First-principles data

monoclinic FrRbTe₅ (Cm) by r2SCAN+rVV10 => E_f -0.64 eV atom⁻¹
Ni3PdGa3Al (R3) by DFT (r2SCAN) => real part of the dielectric constant at a wavelength of 633 nm 3.6, absorptive part ε2 of the complex permittivity for 633 nm light 21
tetragonal Sr₂MgIr₃Sn₄ (P4̄m2) by DFT (r2SCAN) => stiffness coefficient c11 119 GPa, stiffness coefficient c12 70.7 GPa, stiffness coefficient c13 82.1 GPa, stiffness coefficient c33 146 GPa, stiffness coefficient c66 25.6 GPa
rhombohedral Li₂RaZn₂Ge₂ (R3̄m) by DFT (r2SCAN) => atomic volume 21.3 Å³/atom
Ti10AuSn6 (P-31m) by DFT (r2SCAN) => Ti 3d orbital occupancy per atom 3.0, Ti 3d-band center vs. EF (occupied states) -1.41 eV, Au 5d orbital occupancy per atom 9.5, Au 5d-band center vs. EF (occupied states) -5.40 eV, Sn 5s orbital occupancy per atom 1.4, Sn 5s-band center vs. EF (occupied states) -7.99 eV
orthorhombic Sr₆In₅Sn (Cmmm) by DFT (r2SCAN) => reflectance at a wavelength of 450 nm 59 %, reflectance at a wavelength of 550 nm 51 %, reflectance at a wavelength of 633 nm 64 %, reflectance at a wavelength of 650 nm 65 %
triclinic In₅Ga₂Bi₄ (P1̄) by r2SCAN+rVV10 => stiffness coefficient c45 0.2 GPa, stiffness coefficient c46 -0.2 GPa, stiffness coefficient c56 -1.2 GPa
LaTa2Fe9 (R-3m) by DFT (r2SCAN) => Drude plasma frequency 2.70 eV, r.m.s. Fermi speed 2.51 ×10⁵ m/s, interconnect figure of merit ρλ 18.3 ×10⁻¹⁶ Ω m², plasma frequency along the direction where it is lowest 2.54 eV, largest intraband plasma frequency 2.78 eV, resistivity scaling figure of merit ρλ for the best axis 17.5 ×10⁻¹⁶ Ω m²